DFT results

crystal, space group, case, theory, longest O bond length in the first coordination shell [Å]
orthorhombic tridymite (silica), C2221, [001] axis strained uniaxially by -1%, HSE06 hybrid DFT, 1.611